Calculations on the band of the symmetric Si-H stretch of SiH2 bonded to Cl and Si (one mode per cell) at the reacting site after the step SiH2Cl2(g) → SiH2Cl* + Cl* (at an adatom and the nearest rest atom (bare Si and bare Si)) on clean Si(111)-2×2 with adatoms (1.5 nm² supercell) with rev-vdW-DF2 (remark: the product may have lower forms) yield a bond length averaged over the stretching bonds of 1.496 Å.
With r2SCAN with half a core hole, we obtain for an O atom (of a hydroxyl; neighbours In at 2.22 Å (which has 5 O), In at 2.25 Å (6 O), In at 2.30 Å (5 O); H at 0.969 Å; 0.97 Å from the defect) at interstitial H (charge +1; as a hydroxyl; nearest metals In at 2.6 Å, In at 2.7 Å, In at 2.7 Å, Zn at 2.7 Å and Zn at 3.6 Å) in low-density non-crystalline InGaZnO4 (mass density 5.24 g/cm³) (1 eV line broadening, absolute energy scale set by the measured peak of ZnO) (remark: such values missed their lab check; a learned potential made the glass) an O K-edge absorption onset at a cross section of 0.25 Mb of 533.60 eV, an O K-edge absorption centroid position in the 528–548 eV window of 539.92 eV, an O K-edge XANES peak energy (peak 1 of 3) of 536.8 eV, an energy of the 2nd of 3 peaks in the O K-edge XANES of 539.9 eV and a hν at O K-edge XAS peak 3 of 3 of 545.2 eV.
With HSE06 on r2SCAN geometries, we obtain for an O atom (bonded to 3 In and 1 Zn; 2.85 Å from the defect) at an O vacancy holding one H (charge +1; as H on metal; the missing O was bonded to 2 In, 1 Ga and 1 Zn; nearest metals Zn at 1.9 Å, In at 2.2 Å, Ga at 2.4 Å, In at 2.6 Å and Zn at 3.1 Å) in amorphous 2:1:2 indium-gallium-zinc oxide (remark: such values missed their lab check; a learned potential made the glass) a nuclear quadrupole coupling constant C_Q of ¹⁷O of 3.13 MHz.
Calculations on the second transition state in the aqueous cleavage of the Si-Ge bond of SiH(GeH3)2-GeH3 (a cluster model of SiGe) by HF (3 further explicit waters, etchant at 1 mol/L, associative path; at this point: Si-Ge breaks and H transfer) with B3LYP-D4/C-PCM yield a distance between the central Si and the leaving Ge of 3.321 Å and a modulus of the imaginary frequency ωi of 204 cm⁻¹.
With harmonic transition-state theory on r2SCAN+rVV10//rev-vdW-DF2, we obtain for loss of one H atom from adsorbed CH3CH(CH3)NCHCH3 to the surface, forming CH3CH(CH3)NCCH3* and H*, on Al-terminated CuAl2(001) (θ phase) (remark: the same calculation in rev-vdW-DF2 missed its lab check on barriers) a log₁₀ of the forward rate constant kf (s⁻¹) at 200 °C of 2.5, a log₁₀ of the forward rate constant kf (s⁻¹) at 300 °C of 4.5, a log₁₀ of the forward rate constant kf (s⁻¹) at 400 °C of 5.9, a log10(k_rev/s⁻¹) at 300 °C, per site at unit coverages of 11.2 and a log10 of the reaction probability per gas-surface collision at 300 °C of 0.0.
With transition-state theory with Eckart tunneling on PBE0-D3(BJ)//ωB97X-D3(BJ), we obtain for the homogeneous gas reaction in which SiHCl3 and SiH3N(CH3)2 swap ligands to yield SiCl3N(CH3)2 and SiH4 (remark: not checked against measurements; part of the path wasn't followed, so the barrier may be higher) a log10 k at 100 °C (high-pressure limit, k in cm³ molecule⁻¹ s⁻¹) of -26.0, a log10 k at 200 °C (high-pressure limit, k in cm³ molecule⁻¹ s⁻¹) of -23.9, a log10 k at 300 °C (high-pressure limit, k in cm³ molecule⁻¹ s⁻¹) of -22.5 and a log10 k at 400 °C (high-pressure limit, k in cm³ molecule⁻¹ s⁻¹) of -21.5.
With r2SCAN, we obtain for oxygen vacancy near the a-HfO2/a-InGaZn4O7 interface (6.7 Å into the a-InGaZn4O7 from interface 1) (remark: one site in one model; shallow levels aren't counted; a lower structure may be missing) an equilibrium charge state over the entire bandgap of amorphous InGaZn4O7 of 2 e.
Calculations on an In atom (bonded to 5 O; 2.87 Å from the defect) at an O vacancy holding one H (charge +1; as H on metal; the missing O was bonded to 2 In and 2 Zn; nearest metals Zn at 1.8 Å, In at 2.1 Å, In at 2.5 Å, Zn at 2.6 Å and In at 3.1 Å) in amorphous 3:1:2 indium-gallium-zinc oxide with r2SCAN (remark: such values missed their lab check, which had only other elements; a learned potential made the glass) yield a C_Q(¹¹⁵In) of -319 MHz and an EFG tensor asymmetry of 0.26.